DFT results

amorphous La₂O₃ network, reaction La-O + HF → La-F + H-O of one molecule with one La-O bond, at one 2.48 Å bond picked as typical, with the attacked La bonded to 7 O, and the leaving O to 4 La at angles of 93°, 98° and 103° to the bond, in the product by r2SCAN+rVV10 (remark: a learned potential made the glass; other bonds change too; the molecule falls apart with no barrier; the attacked bond doesn't fully break) -> internuclear distance r between the attacked lanthanum and the leaving oxygen 2.89 Å, La(attacked)–F(molecule) distance 2.63 Å, r(F_mol···H_transferred) 1.49 Å, interatomic distance between the departing O and the migrating H 0.99 Å
amorphous LaAlO₃ network, reaction La-O + NH3 → La-NH2 + H-O of one molecule with one La-O bond, at one 2.33 Å bond picked as typical, with the attacked La bonded to 7 O, and the leaving O to 1 Al and 2 La at angles of 98° and 131° to the bond, in the product by r2SCAN+rVV10 (remark: a learned potential made the glass; other bonds change too) -> internuclear distance r between the attacked lanthanum and the leaving oxygen 3.47 Å, La(attacked)–N(molecule) distance 2.61 Å, r(N_mol···H_transferred) 2.57 Å, interatomic distance between the departing O and the migrating H 0.98 Å